Formula; Space group; Case; Theory; Remark; Result
trigonal Nb2N; No. 162; V_N–O complex, the lowest of the inequivalent N sites, O next to 6 Nb, including the vacancy's formation, O taken from O2 gas, removed N referred to the pure element; r²SCAN; not checked against measurements; "E_sol (no ZPE) -0.75 eV; ZPE-corrected solution energy -0.72 eV"
HfZrO4; Pc; Al on Hf's site next to Sc on Hf's site, polar orthorhombic phase, Hf and Zr in alternate (001) planes, charge -1, spin 1/2, about C1 symmetry, nucleus: Sc with 7 O at 2.04 to 2.58 Å, part of the defect, 2.58 Å from the atom with the most spin; PBEsol on HSE06 geometries; this charge is never the stable one; net spin within the atom's Voronoi cell -0.002 electrons
wurtzite AlN; No. 186; Al-site Hf adjacent to Al-site Hf (Hf_Al–Hf_Al), charge -1, spin 1/2, about Cs symmetry, nucleus: Al with 4 N at 1.86 to 1.90 Å, 3.14 Å from the atom with the most spin, mean of 2 alike; HSE; the isotropic part lacks core polarization; "aluminum-27 A-tensor principal value closest to zero 10.5 MHz; ²⁷Al principal hyperfine constant Aii (middle in magnitude) 10.6 MHz; ²⁷Al principal hyperfine constant Aii (largest in magnitude) 11.1 MHz"
non-crystalline TiO2; -; reaction Ti-O + CH3OH → Ti-OCH3 + H-O of one molecule with one Ti-O bond, at one 1.96 Å bond picked as typical, with the attacked Ti bonded to 6 O, and the leaving O to 3 Ti at angles of 99° and 102° to the bond; transition-state theory on r2SCAN+rVV10; "not checked against measurements; a learned potential made the glass; other bonds change too; the search is unsure in glasses with a metal; rough, as the saddle's unstable mode wasn't resolved; the attacked bond doesn't fully break; no tunnelling or back reaction"; "common logarithm of the rate per bond in s⁻¹ at sorption equilibrium with 1 bar of gas at 400 °C -26.2; common logarithm of the rate per bond in s⁻¹ at sorption equilibrium with 1 bar of gas at 900 °C -13.9"
amorphous indium zinc oxide with an atomic In:Zn ratio of 2:1; -; "Zn atom (neighbours O at 1.91, 1.93, 1.96 and 2.18 Å; nearest metal Zn at 2.93 Å), defect-free, quenched sample 5"; r²SCAN; "not checked against measurements; a learned potential made the glass"; Zn 1s XPS binding energy shift (initial-state approximation) referenced to the mean of all Zn sites in the defect-free film -0.06 eV
one Y atom on free-standing graphene with a six-atom hole (one ring) whose 6 rim atoms each carry one F; -; -; rev-vdW-DF2 on r2SCAN+rVV10 geometries; "not checked against measurements; a trap on the path costs more to leave; leaving the opening costs more"; through-sheet diffusion barrier from where the atom lands 0.25 eV
wurtzite GaN; P63mc; Ir on Ga's site, charge -1, spin 3/2, about C3v symmetry, nucleus: N with 3 Ga at 1.90 to 1.91 Å and 1 Ir at 2.14 Å, 2.14 Å from the atom with the most spin, mean of 3 alike; HSE; -; "¹⁴N isotropic hyperfine coupling constant 7.61 MHz; axial part b of the ¹⁴N hyperfine interaction (A∥ = a_iso + 2b) 1.32 MHz; CQ(¹⁴N) 0.13 MHz; asymmetry parameter η 0.21; net spin within the atom's Voronoi cell 0.166 electrons; site-projected net spin of s character (PAW sphere) 0.009 electrons"
Si dangling bond (Si_2O≡Si•) near the interface of the HfO2/SiO2 stack with Si(001) (model 2); -; 0.5 Å into the Si from interface 1, the upper (001) face of Si against SiO2, total charge -1, reaction: Si-H + H in a bond of the channel → bare Si + H2; HSE06 + transition-state theory with a kT/h prefactor; "one path at one site in one model; the bonds that change differ from those named; an end point may not be fully relaxed; the products have a lower arrangement; this method missed its lab check"; "common logarithm of the zero-point-corrected back-reaction rate in s⁻¹ at 125 °C 0.8; common logarithm of the zero-point-corrected back-reaction rate in s⁻¹ at 400 °C 6.0"
gas-phase dissociative electron attachment e⁻ + WO2(OtBu)2 → WO(OtBu)2⁻ + O; -; -; r2SCAN-D4//ωB97X-D3(BJ); not checked against measurements; thermodynamic threshold energy at 0 K 6.88 eV
Ta(110) at a terrace loading of 0.8 F/nm²; -; etch step *TaOF + *F → TaOF2(g) (the Ta is an adatom, and takes F from the terrace), 1.23 nm² cell; RPBE//r2SCAN+rVV10; "not checked against measurements; the open-shell product is less sure"; desorption energy of the gaseous product from its lowest adsorbed form found 3.24 eV
unsupported 6-cation-layer (111) slab cleaved from ferroelectric o-ZrO2 (Pca21); -; polar axis c, with 1 × (OH⁻ added on the positive face and H⁺ added on the negative face), doped with 1 Si for Zr per 46 Å² cell, dopants in the outermost cation layer at the polarization's negative face; one-shot HSE06 on r2SCAN+rVV10 orbitals and geometries; "not checked against measurements; includes a lasting rearrangement of the host"; Si solution energy E_sol (α-cristobalite as source, monoclinic ZrO2 as by-product) 0.815 eV per Si
α-quartz SiO2; -; O vacancy adjacent to O-site F (V_O–F_O), net spin 0 μB at charge +1 and 1 μB at charge 0; HSE; "one vibration describes it poorly; such barriers missed their lab check, and real ones can be far lower"; "Marcus barrier for electron capture in charge state +1 0.03 eV; activation barrier for capture of a hole at charge 0, Marcus model 0.84 eV"